Computed values

1. CdIn2SnO6 (R3), +1.5% uniaxial strain along [1-100]: LDA volume 12.6 Å³/atom